At the HSE06 level, chromium gallium carbide(11-20) surface in R-3m (5.7 Å film) shows a calculated band-gap energy of 0.00 eV. When bulk Cr2GaC (Cr2AlC type, P63/mmc) is measured, the band gap is 0 eV (a metal, no gap). At the HISS level, a (11-20) film of Ni2CuIn2 (about 8 Å thick (on the ordered crystal's own axes), with Sn for the outermost In) shows a calculated band-gap energy of 0.00 eV. At the TPSSh level, Li2YLuS4 in I-4m2 shows a calculated band-gap energy of 2.56 eV. According to HISS, Pt3Bi4Te2(10-10) surface in P31m (18.3 Å film) has a calculated band-gap energy of 0.00 eV. According to optB86b-vdW, MgZrIrIn in F-43m has a calculated band-gap energy of 0.71 eV. According to sX-LDA, ytterbium(II) bromide in Pnnm (remark: 4f levels left out) has a calculated band-gap energy of 5.25 eV. At the HSE06 level, MoBiO4(010) surface in Pnc2 (8.1 Å film) shows a calculated band-gap energy of 1.24 eV. At the HSE06 level, SrFe2P2 in I4/mmm shows a calculated band-gap energy of 0.00 eV. In experiments on it, the band gap is 0 eV (a metal, no gap). At the LDA level, the (110) surface of Mg2Sc2Co in I4/mmm (8.8 Å film) shows a calculated band-gap energy of 0.00 eV. At the HSE06 level, MgSc4Ag5(110) surface in P4/mmm (9.4 Å film) shows a calculated band-gap energy of 0.00 eV. At the GGA-PBEsol level, CoNiCu in P4/nmm shows a calculated band-gap energy of 0.00 eV. According to r²SCAN, CoNi2Se4(010) surface in C2/m (5.4 Å film) has a calculated band-gap energy of 0.00 eV. According to r2SCAN+D3(BJ), ScPd5Ag2(100) surface in I4/mmm (9.9 Å film) has a calculated band-gap energy of 0.00 eV. According to HSE06, MgIr2In in Fm-3m has a calculated band-gap energy of 0.00 eV. At the HSE06 level, the (101) surface of Y3Ag2In in P4/mmm (10.3 Å film) shows a calculated band-gap energy of 0.00 eV. According to r2SCAN+D3(BJ)-ATM+SOC, La2Cu2Al3Ga3 in C2 has a calculated band-gap energy of 0.00 eV. According to HSE06, the (010) surface of IrCuB in Fdd2 (9.9 Å film) has a calculated band-gap energy of 0.00 eV. According to optPBE-vdW, the (11-20) surface of YNi4GaAl2 in R-3m (4.0 Å film) has a calculated band-gap energy of 0.00 eV. According to LDA, TaNi2Te3 in P2_1/m has a calculated band-gap energy of 0.00 eV. At the PBEsol+SOC level, Fe13Ir3 in P4/mmm shows a calculated band-gap energy of 0.00 eV. At the HSE06 level, Ba3PdO4 in I4/mmm shows a calculated band-gap energy of 3.73 eV. At the N12 level, LiSn3BiTe5(11-20) surface in R3m (4.4 Å film) shows a calculated band-gap energy of 1.05 eV. At the GGA-PBEsol level, CaPdAuAg(100) surface in I-4m2 (6.3 Å film) shows a calculated band-gap energy of 0.00 eV. According to rSCAN, RbClF(100) surface in I4/mmm (7.9 Å film) has a calculated band-gap energy of 2.67 eV.